Relaxed structures from a DFT study of Ge on Cd's site in CdTe (F-43m)

They can include metastable forms and reference structures, such as a clean host or a free molecule. Learned potentials proposed many of the starting structures, and made any amorphous part.

A periodic cell (Cd127GeTe128, charge +2), relaxed in r2SCAN:
256
Lattice="-13.1149 13.1149 13.1149 13.1149 -13.1149 13.1149 13.1149 13.1149 -13.1149" pbc="T T T"
Cd 13.027 9.815 -9.816
Cd 9.815 13.027 -9.816
Te 8.194 8.194 -8.195
Te 14.754 8.235 -8.235
Te 11.48 11.48 -8.163
Te 8.235 14.755 -8.236
Cd 6.551 6.552 -6.552
Cd 13.116 6.575 -6.575
Cd 6.575 13.116 -6.576
Cd 9.816 9.816 -6.529
Te 8.189 4.914 -4.914
Te 14.756 4.935 -4.935
Te 4.913 8.19 -4.914
Te 11.48 8.193 -4.915
Te 8.193 11.48 -4.915
Te 4.934 14.756 -4.936
Cd 6.568 3.272 -3.272
Cd 13.117 3.292 -3.292
Cd 19.643 3.298 -3.299
Cd 3.272 6.569 -3.272
Cd 9.833 6.552 -3.276
Cd 16.39 6.562 -3.281
Cd 6.552 9.834 -3.276
Cd 13.109 9.83 -3.261
Cd 3.291 13.118 -3.292
Cd 9.83 13.11 -3.261
Cd 6.562 16.391 -3.282
Cd 3.298 19.643 -3.299
Te 8.217 1.644 -1.645
Te 14.746 1.645 -1.645
Te 21.277 1.634 -1.635
Te 4.879 4.88 -1.64
Te 11.48 4.921 -1.644
Te 18.03 4.921 -1.635
Te 1.644 8.218 -1.645
Te 8.179 8.18 -1.642
Te 14.758 8.194 -1.635
Te 4.92 11.481 -1.644
Te 11.469 11.47 -1.632
Te 1.645 14.746 -1.646
Te 8.194 14.758 -1.635
Te 4.921 18.03 -1.635
Te 1.634 21.277 -1.635
Te 1.532 1.533 -1.533
Ge -0.001 -0.001 0
Cd 6.619 0 0
Cd 13.114 0 0
Cd 19.61 0 0
Cd 9.854 3.285 0.005
Cd 16.375 3.285 -0.005
Cd 6.539 6.54 -0.002
Cd -0.001 6.62 0
Cd 13.114 6.557 0
Cd 9.823 9.823 -0.004
Cd 3.284 9.855 0.005
Cd -0.001 13.115 -0.001
Cd 6.557 13.115 -0.001
Cd 3.284 16.375 -0.006
Cd 0 19.61 0
Cd 3.298 3.299 0.087
Te 1.532 -1.534 1.533
Te -1.533 1.533 1.533
Te 8.217 -1.645 1.644
Te 14.745 -1.645 1.645
Te 21.277 -1.635 1.634
Te 4.952 1.634 1.634
Te 11.483 1.645 1.645
Te 18.012 1.644 1.644
Te 8.199 4.921 1.634
Te 14.749 4.921 1.643
Te 1.634 4.953 1.634
Te -1.645 8.218 1.644
Te 4.921 8.2 1.634
Te 11.471 8.194 1.634
Te 1.645 11.484 1.645
Te 8.194 11.472 1.634
Te -1.646 14.746 1.645
Te 4.921 14.75 1.643
Te 1.644 18.012 1.644
Te -1.635 21.277 1.634
Cd 6.568 -3.273 3.272
Cd 13.117 -3.292 3.291
Cd 19.643 -3.299 3.298
Cd 9.854 0.005 3.284
Cd 16.374 -0.005 3.284
Cd 3.299 0.087 3.299
Cd 0.087 3.3 3.299
Cd 6.586 3.298 3.298
Cd 13.111 3.292 3.291
Cd 19.661 3.272 3.272
Cd -3.273 6.569 3.272
Cd 3.298 6.587 3.298
Cd 9.839 6.562 3.28
Cd 16.395 6.553 3.275
Cd 6.562 9.84 3.28
Cd 13.119 9.83 3.259
Cd 0.005 9.855 3.284
Cd -3.292 13.118 3.291
Cd 3.291 13.112 3.291
Cd 9.83 13.12 3.259
Cd -0.006 16.375 3.284
Cd 6.552 16.396 3.275
Cd -3.299 19.643 3.298
Cd 3.272 19.661 3.272
Te 8.19 -4.914 4.914
Te 14.756 -4.935 4.934
Te 4.879 -1.64 4.879
Te 11.48 -1.644 4.92
Te 18.029 -1.635 4.921
Te 8.199 1.635 4.92
Te 14.749 1.643 4.92
Te -1.64 4.88 4.879
Te 4.92 4.921 4.92
Te 11.473 4.935 4.934
Te 18.039 4.914 4.914
Te -4.915 8.19 4.914
Te 1.634 8.201 4.921
Te 8.2 8.201 4.924
Te 14.749 8.194 4.914
Te -1.644 11.481 4.921
Te 4.935 11.474 4.934
Te 11.47 11.471 4.897
Te 1.643 14.75 4.921
Te 8.194 14.75 4.914
Te -4.936 14.756 4.935
Te -1.635 18.03 4.921
Te 4.914 18.039 4.914
Te 1.634 1.634 4.952
Cd 6.539 -0.002 6.539
Cd -0.002 6.54 6.539
Cd 9.842 9.843 6.546
Cd 6.551 -6.552 6.551
Cd 13.116 -6.575 6.575
Cd 3.272 -3.273 6.568
Cd 9.834 -3.276 6.552
Cd 16.39 -3.281 6.562
Cd 0 0 6.619
Cd 13.114 0 6.557
Cd -3.272 3.272 6.568
Cd 3.298 3.298 6.586
Cd 9.839 3.281 6.562
Cd 16.395 3.276 6.552
Cd -6.552 6.552 6.551
Cd 6.563 6.563 6.562
Cd 13.113 6.575 6.575
Cd -3.276 9.834 6.552
Cd 3.281 9.84 6.562
Cd -6.576 13.116 6.575
Cd 0 13.115 6.557
Cd 6.575 13.114 6.575
Cd -3.282 16.39 6.562
Cd 3.275 16.396 6.552
Te 8.194 -8.195 8.194
Te 14.754 -8.235 8.235
Te 4.914 -4.914 8.19
Te 11.48 -4.915 8.193
Te 1.644 -1.645 8.217
Te 8.18 -1.642 8.179
Te 14.758 -1.635 8.193
Te -1.645 1.644 8.217
Te 4.921 1.635 8.199
Te 11.471 1.635 8.193
Te -4.914 4.914 8.189
Te 1.634 4.921 8.199
Te 8.2 4.925 8.2
Te 14.749 4.915 8.193
Te -8.195 8.194 8.194
Te -1.642 8.18 8.179
Te 4.925 8.201 8.2
Te 11.474 8.235 8.235
Te -4.916 11.48 8.193
Te 1.634 11.472 8.194
Te 8.235 11.475 8.235
Te 4.915 14.75 8.194
Te -8.236 14.755 8.235
Te -1.635 14.758 8.194
Cd 13.027 -9.816 9.816
Cd 9.816 -6.528 9.816
Cd 6.552 -3.276 9.834
Cd 13.109 -3.26 9.83
Cd 9.823 -0.003 9.822
Cd 6.562 3.281 9.838
Cd 13.119 3.26 9.829
Cd 9.842 6.546 9.842
Cd -3.276 6.553 9.833
Cd 3.28 6.562 9.838
Cd -6.529 9.816 9.816
Cd -0.003 9.823 9.823
Cd 6.546 9.843 9.842
Cd 13.202 9.815 9.815
Cd -9.816 13.027 9.815
Cd -3.261 13.11 9.83
Cd 3.26 13.12 9.83
Cd 9.815 13.202 9.815
Cd 3.284 0.005 9.854
Cd 0.005 3.285 9.854
Te 11.48 -8.162 11.48
Te 8.193 -4.915 11.48
Te 4.92 -1.643 11.48
Te 11.469 -1.631 11.469
Te 1.645 1.645 11.483
Te 8.193 1.635 11.471
Te -1.644 4.921 11.479
Te 4.934 4.935 11.473
Te 11.47 4.897 11.47
Te -4.915 8.194 11.48
Te 1.634 8.194 11.471
Te 8.235 8.235 11.475
Te -8.163 11.48 11.48
Te -1.632 11.47 11.469
Te 4.897 11.471 11.47
Te 11.582 11.582 11.582
Cd 9.815 -9.815 13.027
Cd -9.816 9.815 13.027
Cd 6.575 -6.575 13.116
Cd 3.291 -3.292 13.117
Cd 9.83 -3.26 13.109
Cd 0 0 13.114
Cd 6.557 0 13.114
Cd -3.292 3.292 13.117
Cd 3.291 3.292 13.111
Cd 9.83 3.26 13.119
Cd -6.576 6.575 13.116
Cd 0 6.557 13.114
Cd 6.575 6.575 13.113
Cd -3.261 9.83 13.109
Cd 3.26 9.83 13.119
Cd 9.815 9.815 13.202
Te 1.645 -1.645 14.745
Te -1.645 1.645 14.745
Te 4.92 1.644 14.749
Te 1.643 4.921 14.749
Te 8.193 4.915 14.749
Te 4.914 8.194 14.749
Te 8.235 -8.235 14.754
Te 4.934 -4.935 14.756
Te 8.193 -1.634 14.758
Te -4.935 4.935 14.756
Te -8.236 8.235 14.754
Te -1.635 8.194 14.758
Cd 6.562 -3.281 16.39
Cd 3.284 -0.005 16.374
Cd -0.005 3.285 16.374
Cd 6.552 3.276 16.395
Cd -3.281 6.562 16.39
Cd 3.275 6.552 16.395
Te 4.921 -1.635 18.029
Te 1.644 1.644 18.012
Te -1.635 4.921 18.029
Te 4.913 4.914 18.039
Cd 3.298 -3.298 19.643
Cd 0 0 19.61
Cd -3.299 3.298 19.643
Cd 3.271 3.272 19.661
Te 1.634 -1.635 21.277
Te -1.635 1.635 21.277

A periodic cell (Cd127GeTe128, charge +1, net moment 1 μB), relaxed in r2SCAN:
256
Lattice="-13.1149 13.1149 13.1149 13.1149 -13.1149 13.1149 13.1149 13.1149 -13.1149" pbc="T T T"
Te 8.194 8.212 -8.181
Te 14.754 8.196 -8.197
Te 11.472 11.478 -8.212
Cd 9.876 9.822 -6.571
Cd 13.128 13.074 -6.571
Cd 9.794 16.408 -6.572
Te 14.754 4.917 -4.915
Te 4.932 8.212 -4.92
Te 11.472 8.181 -4.915
Te 8.227 11.507 -4.886
Te 11.443 14.723 -4.886
Cd 19.666 3.284 -3.277
Cd 9.835 6.527 -3.278
Cd 3.284 6.564 -3.279
Cd 16.386 6.564 -3.278
Cd 13.128 9.822 -3.319
Ge 9.836 13.115 -3.278
Cd 6.542 16.408 -3.32
Cd 3.284 19.666 -3.278
Cd 6.542 9.822 -3.237
Te 11.443 11.507 -1.67
Te 8.228 14.722 -1.671
Te 1.64 1.641 -1.641
Te 8.194 1.636 -1.637
Te 14.755 1.637 -1.637
Te 21.308 1.642 -1.643
Te 4.916 4.917 -1.641
Te 11.477 4.908 -1.637
Te 18.025 4.925 -1.638
Te 8.199 8.181 -1.642
Te 14.738 8.212 -1.637
Te 4.902 11.478 -1.642
Te 4.932 18.018 -1.637
Te 1.645 21.305 -1.638
Cd 6.551 0.001 0.006
Cd 13.119 -0.001 0.006
Cd 3.276 3.277 0.001
Cd 9.833 3.27 0.003
Cd 16.391 3.279 -0.001
Cd 6.547 6.544 0.009
Cd -0.002 6.556 0.001
Cd 13.112 6.55 -0.002
Cd 3.264 9.827 0.009
Cd 9.794 9.822 0.015
Cd 6.542 13.074 0.014
Cd 3.271 16.391 -0.002
Cd 0 19.671 -0.001
Te 1.639 -1.637 1.639
Te 8.194 -1.637 1.641
Te 14.76 -1.641 1.646
Te 4.91 1.64 1.646
Te 11.477 1.637 1.641
Te 18.031 1.637 1.639
Te 1.637 4.917 1.642
Te 8.198 4.917 1.641
Te 14.752 4.92 1.639
Te -1.639 8.19 1.647
Te 4.917 8.196 1.64
Te 11.476 8.212 1.625
Te 1.637 11.478 1.641
Te 14.738 11.474 1.625
Te -1.642 14.756 1.641
Te 4.932 14.756 1.625
Te 1.641 18.032 1.639
Te 8.194 18.018 1.625
Te 8.199 11.478 1.655
Te 11.472 14.751 1.655
Cd 22.95 0 3.249
Cd 6.558 -3.279 3.277
Cd 13.114 -3.278 3.281
Cd 3.271 0 3.285
Cd 9.835 0 3.279
Cd 16.399 -0.001 3.285
Cd -0.003 3.276 3.272
Cd 6.556 3.277 3.281
Cd 13.113 3.279 3.277
Cd 19.662 3.288 3.266
Cd -3.279 6.551 3.286
Cd 3.276 6.555 3.281
Cd 9.836 6.564 3.273
Cd 16.39 6.56 3.277
Cd -0.002 9.836 3.281
Cd 6.547 9.827 3.292
Cd 13.112 9.838 3.286
Cd -3.28 13.115 3.279
Cd 3.284 13.115 3.273
Cd 9.835 13.115 3.309
Cd 0 16.392 3.277
Cd 6.559 16.391 3.286
Cd -3.28 19.679 3.286
Cd 3.28 19.67 3.277
Cd 0.008 22.942 3.266
Te 14.755 -4.917 4.919
Te 4.918 -1.637 4.917
Te 11.472 -1.641 4.917
Te 18.047 -1.641 4.933
Te 1.624 1.641 4.933
Te 8.198 1.641 4.917
Te 14.752 1.637 4.917
Te 21.313 1.636 4.903
Te -1.638 4.903 4.933
Te 4.915 4.917 4.919
Te 11.476 4.925 4.912
Te 18.031 4.919 4.918
Te -4.917 8.198 4.917
Te 1.638 8.195 4.919
Te 8.198 8.196 4.92
Te 14.752 8.198 4.916
Te -1.638 11.478 4.917
Te 4.916 11.478 4.92
Te 11.477 11.473 4.928
Te 1.645 14.756 4.912
Te 8.193 14.757 4.928
Te -1.643 18.032 4.917
Te 4.918 18.032 4.916
Cd 3.291 -3.288 6.549
Cd 19.657 0.041 6.544
Cd 16.379 3.288 6.549
Cd 0.008 19.659 6.549
Cd 6.558 -6.559 6.557
Cd 13.114 -6.556 6.559
Cd 9.834 -3.284 6.552
Cd 16.385 -3.277 6.56
Cd 6.566 -0.003 6.555
Cd 13.105 0.002 6.555
Cd 3.285 3.276 6.56
Cd 9.836 3.284 6.552
Cd -0.003 6.564 6.56
Cd 6.556 6.556 6.559
Cd 13.112 6.559 6.557
Cd -3.282 9.845 6.555
Cd 3.276 9.836 6.559
Cd 9.833 9.833 6.567
Cd 0.005 13.116 6.552
Cd 6.554 13.113 6.567
Cd -3.277 16.385 6.555
Cd 3.28 16.392 6.557
Cd -6.556 19.665 6.56
Te 8.194 -8.195 8.199
Te 14.76 -8.19 8.196
Te 4.918 -4.919 8.2
Te 11.472 -4.92 8.195
Te 1.654 -1.637 8.2
Te 8.2 -1.642 8.195
Te 14.743 -1.642 8.195
Te 4.927 1.642 8.195
Te 11.471 1.642 8.195
Te 18.016 1.636 8.2
Te -4.916 4.934 8.2
Te 1.624 4.903 8.195
Te 8.198 4.919 8.195
Te 14.752 4.919 8.199
Te -8.199 8.198 8.199
Te -1.638 8.207 8.195
Te 4.91 8.19 8.196
Te 11.477 8.195 8.199
Te -4.921 11.479 8.195
Te 1.64 11.478 8.195
Te 8.193 11.473 8.201
Te -1.638 14.751 8.195
Te 4.916 14.756 8.199
Te -4.921 18.023 8.195
Cd 13.119 -9.831 9.835
Cd 9.835 -6.557 9.837
Cd 6.566 -3.282 9.834
Cd 13.105 -3.282 9.839
Cd 3.308 0 9.837
Cd 9.835 0 9.837
Cd 16.362 0 9.836
Cd 6.566 3.281 9.839
Cd 13.105 3.282 9.834
Cd -3.279 6.588 9.836
Cd 3.271 6.551 9.836
Cd 9.835 6.557 9.836
Cd -6.561 9.845 9.834
Cd 0.002 9.845 9.839
Cd 6.551 9.831 9.835
Cd 13.119 9.831 9.838
Cd -9.837 13.115 9.837
Cd -3.28 13.115 9.836
Cd 3.278 13.115 9.836
Cd 9.835 13.115 9.837
Cd -6.561 16.385 9.839
Cd 0.002 16.385 9.834
Cd 0.013 3.293 9.877
Te 11.477 -8.195 11.474
Te 8.198 -4.92 11.478
Te 14.752 -4.919 11.474
Te 4.927 -1.642 11.478
Te 11.471 -1.642 11.478
Te 1.654 1.636 11.473
Te 8.2 1.642 11.478
Te 14.743 1.642 11.478
Te -1.643 4.933 11.473
Te 4.918 4.919 11.473
Te 11.472 4.919 11.478
Te -4.921 8.206 11.478
Te 1.639 8.198 11.473
Te 8.194 8.195 11.474
Te -8.199 11.478 11.478
Te -1.638 11.479 11.478
Te 4.916 11.473 11.474
Te 11.477 11.473 11.472
Cd 9.833 -9.833 13.106
Cd 6.556 -6.556 13.114
Cd 3.285 -3.277 13.113
Cd 9.836 -3.284 13.121
Cd 0.013 0.041 13.129
Cd 6.566 0.002 13.118
Cd 13.105 -0.002 13.118
Cd -3.239 3.293 13.129
Cd 3.291 3.288 13.124
Cd 9.834 3.284 13.121
Cd -6.556 6.564 13.113
Cd 0.008 6.571 13.124
Cd 6.558 6.559 13.116
Cd -9.835 9.836 13.114
Cd -3.277 9.845 13.118
Cd 3.279 9.837 13.116
Cd 9.837 9.833 13.106
Cd 6.554 13.117 13.106
Te 11.477 -11.473 14.745
Te 8.193 11.473 14.745
Te 8.198 -8.196 14.754
Te 4.915 -4.917 14.754
Te 8.198 -1.641 14.756
Te 4.918 1.637 14.756
Te 1.639 4.918 14.755
Te 8.195 4.925 14.761
Te -8.197 8.195 14.753
Te -1.643 8.198 14.755
Te 4.918 8.198 14.757
Te 11.472 8.196 14.753
Cd 6.556 -3.277 16.392
Cd 3.271 -0.001 16.388
Cd 0.008 3.288 16.407
Cd 6.558 3.279 16.396
Cd -3.28 6.551 16.387
Cd 3.28 6.56 16.396
Cd 6.559 9.838 16.387
Te 4.91 -1.641 18.027
Te 1.639 1.637 18.034
Te 8.194 1.637 18.032
Te -1.643 4.919 18.034
Te 4.918 4.92 18.034
Te -4.92 8.19 18.027
Cd 6.547 -6.544 19.664
Cd 3.276 -3.277 19.672
Cd 0.002 0.002 19.682
Cd 6.551 -0.001 19.667
Cd -3.277 3.282 19.682
Cd 3.279 3.279 19.674
Te 1.64 -1.641 21.314
Te -1.638 1.642 21.316
Te 4.916 1.637 21.31
Cd 0.002 -0.002 26.221

A periodic cell (Cd127GeTe128), relaxed in r2SCAN:
256
Lattice="-13.1149 13.1149 13.1149 13.1149 -13.1149 13.1149 13.1149 13.1149 -13.1149" pbc="T T T"
Cd 13.115 9.819 -9.819
Cd 9.819 13.116 -9.819
Te 8.198 8.198 -8.199
Te 14.759 8.184 -8.184
Te 11.476 11.476 -8.198
Te 8.183 14.759 -8.184
Cd 6.558 6.559 -6.559
Cd 9.836 9.837 -6.558
Cd 13.114 6.549 -6.549
Cd 6.548 13.115 -6.549
Te 8.199 4.921 -4.921
Te 14.754 4.912 -4.912
Te 4.92 8.2 -4.921
Te 11.475 8.197 -4.919
Te 8.197 11.476 -4.919
Te 4.911 14.755 -4.912
Cd 6.56 3.281 -3.281
Cd 13.113 3.275 -3.275
Cd 19.672 3.278 -3.277
Cd 3.281 6.561 -3.281
Cd 9.837 6.559 -3.279
Cd 16.393 6.556 -3.277
Cd 6.558 9.838 -3.279
Cd 13.114 9.836 -3.279
Cd 3.274 13.114 -3.275
Cd 9.835 13.115 -3.279
Cd 6.556 16.393 -3.277
Cd 3.277 19.672 -3.278
Te 1.673 1.673 -1.674
Te 8.195 1.64 -1.64
Te 14.755 1.638 -1.637
Te 21.312 1.639 -1.638
Te 4.93 4.931 -1.644
Te 11.474 4.918 -1.639
Te 18.033 4.918 -1.638
Te 1.639 8.196 -1.64
Te 8.202 8.203 -1.64
Te 14.753 8.197 -1.639
Te 4.917 11.475 -1.639
Te 11.476 11.477 -1.641
Te 1.637 14.755 -1.638
Te 8.196 14.753 -1.64
Te 4.917 18.033 -1.639
Te 1.638 21.312 -1.638
Ge 0 0.001 0.001
Cd 6.558 0 0
Cd 13.114 0 0
Cd 19.67 0 0
Cd 3.295 3.296 -0.001
Cd 9.834 3.279 0
Cd 16.393 3.279 0.001
Cd 0 6.559 0
Cd 6.565 6.566 0
Cd 13.114 6.557 0
Cd 3.278 9.836 0
Cd 9.839 9.84 0.001
Cd -0.001 13.115 0
Cd 6.557 13.115 0
Cd 3.278 16.394 0
Cd -0.001 19.67 0
Te 8.195 -1.64 1.64
Te 14.755 -1.638 1.638
Te 21.312 -1.638 1.639
Te 4.917 1.638 1.639
Te 11.473 1.638 1.638
Te 18.033 1.64 1.64
Te 1.638 4.918 1.639
Te 8.195 4.918 1.639
Te 14.753 4.918 1.639
Te -1.64 8.196 1.64
Te 4.917 8.197 1.639
Te 11.475 8.197 1.64
Te 1.637 11.474 1.638
Te 8.196 11.476 1.64
Te -1.638 14.755 1.638
Te 4.917 14.754 1.639
Te 1.639 18.033 1.64
Te -1.639 21.312 1.639
Te 1.673 -1.674 1.673
Te -1.674 1.674 1.674
Cd 6.56 -3.281 3.281
Cd 13.113 -3.275 3.275
Cd 19.672 -3.278 3.278
Cd 3.295 -0.001 3.296
Cd 9.834 0 3.279
Cd 16.393 0 3.279
Cd -0.001 3.296 3.296
Cd 6.556 3.278 3.278
Cd 13.115 3.275 3.275
Cd 19.668 3.281 3.281
Cd -3.281 6.561 3.282
Cd 3.277 6.557 3.278
Cd 9.835 6.556 3.278
Cd 16.391 6.558 3.279
Cd -0.001 9.836 3.279
Cd 6.556 9.836 3.278
Cd 13.114 9.836 3.28
Cd -3.276 13.114 3.275
Cd 3.274 13.116 3.275
Cd 9.835 13.115 3.28
Cd 0 16.394 3.279
Cd 6.558 16.392 3.279
Cd -3.279 19.672 3.278
Cd 3.28 19.668 3.281
Te 8.199 -4.921 4.921
Te 14.754 -4.912 4.912
Te 4.93 -1.645 4.931
Te 11.474 -1.639 4.918
Te 18.033 -1.639 4.917
Te 1.638 1.638 4.918
Te 8.195 1.639 4.918
Te 14.753 1.639 4.918
Te -1.645 4.931 4.931
Te 4.916 4.917 4.917
Te 11.473 4.912 4.913
Te 18.029 4.92 4.921
Te -4.921 8.2 4.921
Te 1.638 8.196 4.918
Te 8.194 8.195 4.915
Te 14.753 8.197 4.919
Te -1.64 11.475 4.918
Te 4.912 11.475 4.913
Te 11.474 11.475 4.919
Te -4.913 14.755 4.912
Te 1.638 14.754 4.918
Te 8.197 14.754 4.919
Te -1.64 18.033 4.918
Te 4.92 18.029 4.921
Cd 13.114 -6.549 6.549
Cd 13.114 6.549 6.55
Cd -6.55 13.115 6.549
Cd 6.549 13.115 6.55
Cd 6.558 -6.559 6.559
Cd 3.281 -3.281 6.561
Cd 9.837 -3.279 6.559
Cd 16.393 -3.277 6.556
Cd 0 0 6.559
Cd 6.565 0 6.566
Cd 13.114 0 6.558
Cd -3.282 3.281 6.561
Cd 3.277 3.278 6.557
Cd 9.835 3.277 6.557
Cd 16.391 3.279 6.559
Cd -6.56 6.559 6.559
Cd 0 6.566 6.566
Cd 6.555 6.556 6.557
Cd -3.279 9.838 6.559
Cd 3.277 9.836 6.557
Cd 9.833 9.834 6.554
Cd -0.001 13.115 6.558
Cd -3.278 16.394 6.556
Cd 3.278 16.392 6.559
Te 8.198 -8.198 8.199
Te 14.759 -8.184 8.184
Te 4.92 -4.921 8.201
Te 11.475 -4.919 8.198
Te 1.639 -1.64 8.196
Te 8.202 -1.641 8.203
Te 14.753 -1.64 8.197
Te -1.64 1.64 8.196
Te 4.917 1.639 8.197
Te 11.475 1.639 8.197
Te -4.921 4.92 8.2
Te 1.638 4.918 8.197
Te 8.194 4.915 8.195
Te 14.753 4.918 8.197
Te -8.199 8.198 8.198
Te -1.641 8.203 8.203
Te 4.914 8.195 8.195
Te 11.47 8.184 8.185
Te -4.92 11.476 8.197
Te 1.639 11.476 8.197
Te 8.184 11.471 8.185
Te -8.185 14.759 8.184
Te -1.641 14.754 8.197
Te 4.918 14.754 8.198
Cd 13.115 -9.819 9.819
Cd 9.836 -6.558 9.837
Cd 6.558 -3.279 9.838
Cd 13.115 -3.279 9.836
Cd 3.278 -0.001 9.836
Cd 9.839 0.001 9.84
Cd -0.001 3.279 9.836
Cd 6.556 3.277 9.836
Cd 13.114 3.279 9.836
Cd -3.279 6.558 9.838
Cd 3.277 6.556 9.837
Cd 9.833 6.554 9.834
Cd -6.558 9.837 9.837
Cd 0 9.84 9.84
Cd 6.553 9.834 9.834
Cd 13.114 9.819 9.82
Cd -9.819 13.115 9.819
Cd -3.28 13.115 9.836
Cd 3.278 13.115 9.836
Cd 9.819 13.114 9.82
Te 11.442 11.442 11.442
Te 11.476 -8.197 11.477
Te 8.197 -4.919 11.477
Te 4.917 -1.639 11.476
Te 11.477 -1.641 11.477
Te 1.637 1.637 11.474
Te 8.196 1.639 11.476
Te -1.64 4.918 11.475
Te 4.912 4.912 11.475
Te 11.474 4.918 11.475
Te -4.919 8.197 11.476
Te 1.639 8.197 11.476
Te 8.184 8.185 11.471
Te -8.198 11.476 11.477
Te -1.642 11.477 11.477
Te 4.918 11.475 11.475
Cd 9.818 -9.819 13.116
Cd 6.548 -6.549 13.115
Cd 3.274 -3.275 13.114
Cd 9.835 -3.279 13.116
Cd -0.001 0 13.115
Cd 6.557 0 13.115
Cd -3.276 3.275 13.114
Cd 3.274 3.275 13.116
Cd 9.835 3.279 13.115
Cd -6.55 6.548 13.115
Cd 6.549 6.549 13.115
Cd -0.001 6.557 13.115
Cd -9.819 9.818 13.115
Cd -3.28 9.836 13.115
Cd 3.278 9.836 13.115
Cd 9.819 9.82 13.114
Te 8.183 -8.184 14.76
Te 4.911 -4.912 14.756
Te 1.637 -1.638 14.756
Te 8.196 -1.64 14.754
Te -1.638 1.638 14.756
Te 4.917 1.639 14.755
Te -4.913 4.912 14.755
Te 1.638 4.918 14.755
Te 8.197 4.919 14.754
Te -8.184 8.183 14.759
Te -1.641 8.197 14.754
Te 4.918 8.197 14.754
Cd 6.556 -3.277 16.394
Cd 3.278 0 16.394
Cd 0 3.279 16.394
Cd 6.558 3.279 16.392
Cd -3.278 6.556 16.394
Cd 3.278 6.559 16.392
Te 4.917 -1.639 18.034
Te 1.639 1.64 18.034
Te -1.64 4.917 18.034
Te 4.92 4.921 18.029
Cd 3.277 -3.278 19.673
Cd -0.001 0 19.671
Cd -3.279 3.278 19.673
Cd 3.28 3.281 19.669
Te 1.638 -1.638 21.312
Te -1.639 1.639 21.313
